First-principles data

Calculations on YAuSTe (R-3m) with r2SCAN+D3(BJ) yield an E_f of -1.3 eV atom⁻¹.
With r2SCAN meta-GGA, we obtain for AuCu2Zn (I-4m2) an E_f of -0.1 eV atom⁻¹.